formula  symmetry  case  functional  result
RhPt8Al2  C2/m  -  DFT-r2SCAN  Re ε$_{r}$ at 633 nm wavelength -13; Im(ε) at 633 nm 24
Li4PaS5  I4/m  -  DFT-r2SCAN  atomic volume 19 Å³/atom
tetragonal Sr$_{2}$ScMg$_{3}$Sn$_{4}$  P$\bar{4}$m2, no. 115  recoil-free γ-ray resonance absorption by tin-119  DFT-r2SCAN  average isomer shift relative to CaSnO$_{3}$ or SnO$_{2}$ 2.01 mm/s
tetragonal Ca$_{2}$Au$_{4}$Zn$_{3}$Sn  P$\bar{4}$m2, no. 115  -  DFT-r2SCAN  gold 5d occupation number per atom 9.8; normalized first moment of the occupied Au 5d projected density of states about E$_{F}$ -4.93 eV; zinc 3d occupation number per atom 10; normalized first moment of the occupied Zn 3d projected density of states about E$_{F}$ -7.57 eV; tin 5s occupation number per atom 1.7; normalized first moment of the occupied Sn 5s projected density of states about E$_{F}$ -7.54 eV
monoclinic KTcBr$_{3}$  C2/m, no. 12  -  r2SCAN+rVV10  mean K Bader volume 21.4 Å^3; mean Tc Bader volume 17.4 Å^3; mean Br Bader volume 36.5 Å^3
monoclinic MnSb$_{4}$  C2/m, no. 12  -  r2SCAN+rVV10  manganese electric field gradient (V$_{zz}$) -2.26 ×10²¹ V/m²; asymmetry parameter of the electric field gradient at Mn 0.73; absolute value of eQV_zz/h at the manganese nucleus 18.0 MHz; highest nuclear quadrupole resonance frequency of manganese 4.98 MHz
Ca8MgCu2  C2/m  -  DFT-r2SCAN  ε$_{2}$^inter(0.5 eV) 104; ε$_{2}$^inter(0.75 eV) 51; ε$_{2}$^inter(1 eV) 29; ε$_{2}$^inter(1.25 eV) 16; ε$_{2}$^inter(1.5 eV) 11; ε$_{2}$^inter(2 eV) 5.8
RbLi4Ag3Cl12  Im-3, no. 204  -  DFT-r2SCAN  average QTAIM charge of Rb 0.87 e; average QTAIM charge of Li 0.92 e; average QTAIM charge of Ag 0.89 e; average QTAIM charge of Cl -0.60 e
monoclinic Ba$_{2}$SnSe$_{2}$S$_{2}$  P2$_{1}$/m, no. 11  -  r2SCAN+rVV10  C$_{44}$ 16.6 GPa; C$_{55}$ 23.1 GPa; C$_{66}$ 9.8 GPa; C$_{15}$ -11.7 GPa; C$_{25}$ 0.8 GPa; C$_{35}$ 7.7 GPa
tetragonal MgPd$_{8}$  I4/mmm, no. 139  -  DFT-r2SCAN  magnesium electric field gradient (V$_{zz}$) -0.09 ×10²¹ V/m²; asymmetry parameter of the electric field gradient at Mg 0.00; absolute value of eQV_zz/h at the magnesium nucleus 0.413 MHz; highest nuclear quadrupole resonance frequency of magnesium 0.124 MHz
monoclinic Fe$_{3}$PdP$_{4}$  Pm, no. 6  -  DFT-r2SCAN  atomic volume 12 Å³/atom
cubic Li$_{2}$MgIr  P$\bar{4}$3m, no. 215  -  DFT-r2SCAN  mean Li Bader volume 3.4 Å^3; mean Mg Bader volume 6.4 Å^3; mean Ir Bader volume 44.9 Å^3